near-interfacial Si_i defect in a SiO2/Si3N4 stack, depth 6.6 Å in amorphous Si3N4 measured from interface 2, 4 N bonds in the +4 charge state, 1 H + 2 N + 1 Si bonds in the -2 charge state by HSE06 hybrid DFT (remark: one site in one model; its rebonding leaves an atom further out short of a bond; the defect moves or rebonds away from this site) → net atomic charge on the Si atom from IAO population analysis, charge state +1 1.51 e, max. Hirshfeld spin per atom (Si, q = +1) 0.57 μB